DFT results

rutile GeO2 in P42/mnm, +1% uniaxial strain along [001]
functional: G0W0+BSE
refractive index n at 589 nm with electron-hole interaction: 1.941
measured: unstrained GeO2 (tetragonal, rutile, P42/mnm): refractive index 2.05